Simulation summary

At the r2SCAN+rVV10 level, Ca5AsS4 (I4/m) shows a density of 2.84 g/cm³, an energy above competing phases of 127 meV/atom, a cohesive energy of 4.76 eV/atom and a states at Fermi level of 0.43 per eV per atom.
At the HSE06+D3 level, beryllium dichloride (Cmce) shows a net moment of 0.00 μB/atom.
According to r2SCAN meta-GGA, TiNb3O6 (R-3) (temperature: 300, grain: 50) has a lattice thermal conductivity along c at 300 K by the Boltzmann equation in r2SCAN of 13.04 W/(m K) and a share of the lattice thermal conductivity in r2SCAN at 300 K that is left in grains of 50 nm of 37 %.
At the r2SCAN meta-GGA level, famatinite-type Ga0.75Al0.25As(102) surface shows an ionization energy of 5.29 eV.
According to HSE06 hybrid DFT, TiSi39C40 (Pmm2) has a net moment of 0.00 μB/atom.
At the Boltzmann equation in r2SCAN level, Pb2GeTa4O13 (P21) shows a mean width of the phonons, as a share of their frequency, in r2SCAN at 300 K of 17.3 %.
At the r2SCAN+rVV10 level, Ba2ZrTe2Se2 (Pbam) shows a volume of 34.2 Å³/atom.
According to r2SCAN meta-GGA, dicobalt boride (I4/mcm) has an energy of formation of -0.18 eV/atom.